Calculated properties

When SrRu2AsP in I4mm is calculated with DFT-r2SCAN, the λ at the reflectance dip is 570 nm and the reflectance at the dip minimum is 40 %.
When YbAgBi in P63mc is calculated with r2SCAN+rVV10, the E_f is -0.61 eV/atom.